Computed values

| Crystal | Symmetry | Case | Theory | Remark | Result |
|---|---|---|---|---|---|
| Pt1 S6 Sn1 Ta1 | P1 | vanadium atom occupying a tantalum lattice site, 1 in 4 | r²SCAN+rVV10 | doubtful: the cells may differ in a second way, such as a distortion that only some of them made, so their differences needn't come from the stated change | density of states within about 0.4 eV of the Fermi level 0.186 states/eV per atom |
| WTiO4 | I-4m2 | N substituting for O (next to 2 Ti and 1 W), 5% N | DFT-HSE06 | doubtful: the cells may differ in a second way, such as a distortion that only some of them made, so their differences needn't come from the stated change | density of states within about 0.4 eV of the Fermi level 0.153 states/eV per atom |
| NiCu5 | P-3m1 | (10-10) surface, 8.7 Å film | HISS | - | net moment 0.2 μB/atom |
| In1 Ni2 Te1 | Pbcm | - | DFT-r2SCAN | - | lattice constant a 8.000 Å; lattice constant b 6.807 Å; lattice constant c 5.119 Å; density 8.574 g/cm³; mean distance to the nearest neighbour 2.559 Å; shortest distance between two atoms 2.530 Å |
| Al2 In1 P3 | R3 | Va_P× (site 3 of 4), 48-atom cell, from the pure elements | MACE-MPA-0+D3(BJ) (machine-learned potential) | - | defect formation energy 3.0 eV |
| Ge1 La1 Ta1(1 0 0) surface | P4/nmm | 8.1 Å film | r²SCAN+SOC | - | work function 3.2 eV |
| Al4 Cd1 Sb4 Se1 | Cm | - | DFT-HSE06 | - | hole mass (harmonic mean over directions) 0.254 m_e; median energy of the optical transitions 4.386 eV |
| Cd1 Cu2 S1 Se3 Sn1 | Cm | Cl_Se (site 2 of 2), 1 in 12 | DFT-HSE06 | doubtful | theoretical widest gap near the Fermi level 0.434 eV |
| Ag2 Ge1 Hg1 S2 Se2 | C2 | - | DFT-r2SCAN | - | lattice constant a 13.14 Å; lattice constant b 5.746 Å; lattice constant c 5.786 Å |
| Cd2 Hg3 Te7 Zn2 | P1 | Li_Hg (site 3 of 3), 1 in 6 | PET-OMAD-S+D3(BJ) (machine-learned potential) | - | substitution energy -1.1 eV |
| Mo3SnS4Se4 | P3m1 | As substituting for S (site 2 of 4), 1 in 12 | DFT (LDA) | doubtful: it includes the strain energy of another functional's geometry | substitution energy 1.7 eV |
| Mo1 Rh7 | Fm3̄m | Va_Rh× (next to 2 Mo and 10 Rh), 32-atom cell | BEEF-vdW | - | density of states within about 0.4 eV of the Fermi level 1.202 states/eV per atom |